Simulation summary

Calculations on La₂Ru₃B₅ in No. 5 with DFT (r2SCAN) yield an average Bader volume of La of 21.6 Å3, an average Bader volume of Ru of 17.3 Å3 and an average Bader volume of B of 9.9 Å3.